Simulation summary

HSE06 gives In3Al3As4P2 (Cm) a calculated lowest direct band-gap energy E_dir of 1.676 eV. HSE06 gives PbRb2Br4 (#12) a lattice parameter a of 14.88 Å, a cell parameter along the b axis of 4.504 Å, a lattice constant c of 9.398 Å, a mass density of 4.203 g/cc, a mean distance to the closest neighbouring atom of 3.172 Å and a β (conventional cell) of 118.9 degrees. PBEsol gives InF3 (R-3c) (-3% biaxial strain in the (0001) plane, other dimensions held) (remark: doubtful) a directional harmonic mean hole mass ⟨1/m_h*⟩⁻¹ of 2.995 m_e. PBE0 gives lonsdaleite (C) a calculated band gap E_g of 5.17 eV. In the lab, C (diamond, Fd-3m) shows a band gap of 5.47 eV (undoped). PBEsol gives AlAgCuTa (#216) (remark: doubtful) a DOS within ~0.2 eV of E_F of 0.690 states/eV per atom and a Fermi velocity averaged over the Fermi surface of 3.371 10⁵ m/s. HSE06 gives HgZn5Se2Te4 (P3m1) a formation energy per atom of -0.59 eV per atom. r2SCAN predicts that Ca2TaO3 (Immm) (at 8 GPa) has a longest Ca–neighbour distance in the first coordination sphere of 2.330 Å and a ΔV/V_0 of -4.315 %. TASK predicts that COS (#160) ((10-10) biaxial strain, ε = -1%) (remark: doubtful) has a directional harmonic mean hole mass ⟨1/m_h*⟩⁻¹ of 5.065 m_e. HSE06 gives TaSr4SbN2O6 (#38) a formation energy per atom of -2.27 eV per atom. WC predicts that WTa2B6 (#166) (-1% axial strain in the [11-20] direction) has a DOS within ~0.2 eV of E_F of 0.356 states/eV per atom. r2SCAN gives InBa (#139) a DOS within ~0.4 eV of E_F of 0.702 states/eV per atom and a structural energy difference relative to the P-1 form of -2.46 meV/atom. PBEsol predicts that ordered CdSe0.75Te0.25 (#8) ((100) biaxial strain, ε = -1.2%) has a cell volume per atom of 29.3 Å³/atom.